Computed values

* Ruddlesden-Popper phase Ba₅Hf₄O₁₃, stress-free, space group Ccce, the ideal Ruddlesden-Popper cell's axes a ≤ b: DFT (LDA) (remark: the same calculation in PBEsol on the r2SCAN+rVV10 structure missed its lab check; its symmetry isn't settled) ε∞ along a 4.62, bb component of the electronic dielectric tensor 4.62, ε∞ along c 4.67
* dried amorphous SiO2, with strained, exposed Si and 1.4 free OH per nm², C atom (bonded to 3 H and C; one of 6 alike) of intact adsorbed SiH2(NHtBu)2, coverage 0.69 per nm²: PBEsol ΔSCF on r2SCAN+rVV10 geometries (remark: not checked against measurements; one small patch, and a learned potential made the glass; the surface is metastable, as it has a lower form) core-level C 1s binding-energy shift (relative to C bonded to 3 H and C in gaseous SiH2(NHtBu)2) 0.59 eV
* Al8SbAs7 (space group F-43m), vanadium (V, which isn't a vacancy) on Al's site, an ordered alloy, on the 16e site with 3 As + 1 Sb neighbours at a mean 2.49 Å: r2SCAN with HSE06 band edges (remark: less sure for a partly filled d or f shell; this method missed its lab check) charge-state transition level (+/0) referenced to the VBM 0.13 eV, charge-state transition level (+/0) under the CBM 1.52 eV
* aqueous [WCl(OH)₃(H₂O)₂] complex, distorted octahedron, S = 1: B3LYP-D4/C-PCM with no outer waters O-H bond distance (most positive H) 0.974 Å, vibrational ZPE 234.8 kJ/mol, number of atoms coordinated to W 6
* bare Cu(100), C atom (in C2H5Zn; bonded to 2 H, C and Zn) of the adsorbed product of the step ZnEt2 → ZnEt* + Et*, coverage 0.99 per nm²: RPBE ΔSCF on r2SCAN+rVV10 geometries (remark: its lab check passed, but had no case like this; the product may have lower forms) C 1s core-level binding energy (CLBE, Fermi-level reference, aligned to one measured peak) 283.24 eV
* ordered GeSe₀.₂₅S₀.₇₅ (space group P1̄), germanium-site molybdenum, ordered alloy, site 2i (3 × S, avg. 2.44 Å), optimal growth for this defect, Δμ(Mo) = -1.78 eV, Δμ(Ge) = 0 eV vs. pure elements: r2SCAN+rVV10 with HSE06 band edges (remark: not checked against measurements) formation energy E_f of the defect with charge +1 for a Fermi level at the top of the valence band 1.92 eV, formation energy E_f of the defect with charge 0 for a Fermi level at the top of the valence band 2.63 eV, formation energy E_f of the defect with charge -1 for a Fermi level at the top of the valence band 3.66 eV, formation energy E_f of the defect with charge -2 for a Fermi level at the top of the valence band 4.89 eV, ΔHf (EF = E_VBM + Eg/2) 2.63 eV
* a-Ga-Zn-O (cation ratio Ga:Zn = 1:5), Zn atom (bonded to 4 O at 1.92 to 2.01 Å), no defects, quench #5: DFT-r2SCAN (remark: such values missed their lab check; a learned potential made the glass) nuclear quadrupole coupling constant C_Q of ⁶⁷Zn 11.5 MHz, EFG asymmetry parameter η 0.29
* c-BN, boron-site iron, charge 0, spin 5/2, about Td symmetry, nucleus: B with 4 N at 1.53 to 1.58 Å, 2.61 Å from the atom with the most spin, mean of 12 alike: DD-PBE0 on HSE06 geometries isotropic component of the boron-11 hyperfine interaction 1.69 MHz, dipolar hyperfine coupling T of ¹¹B (A∥ = a_iso + 2T) 1.28 MHz, boron-11 quadrupole coupling constant (QCC) 0.26 MHz, Voronoi spin population of the atom 0.013 electrons
* ordered Ga₀.₂₅Al₀.₇₅P (space group P4̄3m), gallium-site chromium, ordered alloy: DFT-HSE06 (remark: this method missed its lab check) maximum stable charge state 1 e
* the reaction Si2H6* + Br* → SiH3SiH2* + HBr* on Mo/Si-terminated tetragonal MoSi2(110): r2SCAN+rVV10//rev-vdW-DF2 (remark: the same calculation in rev-vdW-DF2 missed its lab check; an adsorbate has partly split) ΔE‡ from the separately adsorbed reactants 1.20 eV
* reaction AlH2(MeCp)* → AlH(MeCp)* + H* on Al-terminated D023-ZrAl3(110): harmonic transition-state theory on RPBE//rev-vdW-DF2 log10 k_fwd (s⁻¹) at 200 °C 10.1, log10 k_fwd (s⁻¹) at 300 °C 10.8, log10 k_fwd (s⁻¹) at 400 °C 11.2, lg(k_rev/s⁻¹) at 300 °C, site-normalised, unit coverages 11.6, log10 of the reaction probability per incident gas molecule at 300 °C 0.0
* gaseous Ni(OH)(hfac)⁻, doublet, anion of: (hexafluoroacetylacetonato)(hydroxo)nickel: ωB97X-D3(BJ) stockholder (Hirshfeld) charge on Ni 0.03 e, OH group charge (Hirshfeld) -0.43 e, Hirshfeld charge on the hexafluoroacetylacetonato ligand -0.60 e, Hirshfeld Nα − Nβ for the Ni atom 0.95, Hirshfeld ρs(OH ligand) 0.05, hfac ligand Hirshfeld spin population 0.00
* MoP (space group P-6m2), free-standing 1.11 nm thick (0001) film, 7 atomic layers, both faces Mo-terminated, with 5.5 Cl atoms/nm² adsorbed in an ordered layer on the top face, 300 K, current along [11-20], by projection on atomic spheres: DFT-r2SCAN (remark: the adsorbed atoms are so close that they probably repel and overlap) fraction of the ballistic conductance carried by layer 6 from the top (P) 0.8 %, fraction of the ballistic conductance carried by layer 7 from the top (Mo) 21.1 %
* hydrogen-doped cubic SrTiO₃ (space group Pm-3m), 1.23% O-site substitution, 6.2×10²⁰ cm⁻³, neutral dopants in a periodic supercell, undoped r2SCAN lattice parameters, without SOC: LAK on r2SCAN geometries (remark: not checked against measurements) εF − εc 0.104 eV
* IrO₂ (space group P4₂/mnm), Ge solute, chemical-potential range limited by precipitation of the pure elements or by vacancies forming spontaneously, without other compounds as competing phases: DFT-r2SCAN (remark: not checked against measurements) activation energy for interstitial diffusion at equilibrium under Ir-rich conditions, referenced to the most stable site 6.36 eV, activation energy for interstitial diffusion at equilibrium under O-rich conditions, referenced to the most stable site 9.22 eV
* cyclo-CH(SiI₃)CHCHCHCH/Ti₅Si₃(0001) (Si/Ti termination): detailed balance with unit sticking on r2SCAN+rVV10//rev-vdW-DF2 (remark: the same calculation in rev-vdW-DF2 missed its lab check on binding energies; run without spin, with rev-vdW-DF2's change with spin added; the program warned about an electronic state; some starts fell apart, so it may be short-lived) base-10 logarithm of the desorption rate constant in s⁻¹ at 200 °C -7.7, base-10 logarithm of the desorption rate constant in s⁻¹ at 300 °C -3.0, base-10 logarithm of the desorption rate constant in s⁻¹ at 400 °C 0.3